With LDA, we obtain for a two-dimensional crystal of TiBr₂ an average electron effective mass of 0.84 mₑ.